Q: What does PBEsol on HSE06 geometries give for a complex of a Ge dopant on a Ga site and a Mn dopant on a Ga site in α-GaN (charge +1, spin 2, about C1 symmetry, nucleus: Ga with 4 N at 1.93 to 1.98 Å, 3.18 Å from the atom with the most spin) (remark: the isotropic part lacks core polarization)?
A: The isotropic hyperfine parameter a(⁶⁹Ga) is 20.9 MHz and the ⁶⁹Ga anisotropic hyperfine parameter b (A∥ = a + 2b) is 1.17 MHz.

Task: estimate the DFT-HSE06 result for a complex of a vacant O site and a vacant O site in beta-Ga$_2$O$_3$ (charge +1, spin 1/2, on the O site with 3 Ga at a mean 1.91 Å and the O site with 3 Ga at a mean 1.87 Å, about C1 symmetry, nucleus: Ga with 3 O at 1.87 to 1.91 Å and 1 Ga at 2.56 Å, 2.56 Å from the atom with the most spin) (remark: this charge is never the stable one; the isotropic part lacks core polarization).
Answer: isotropic hyperfine parameter a(⁶⁹Ga) 883 MHz and ⁶⁹Ga anisotropic hyperfine parameter b (A∥ = a + 2b) 27.3 MHz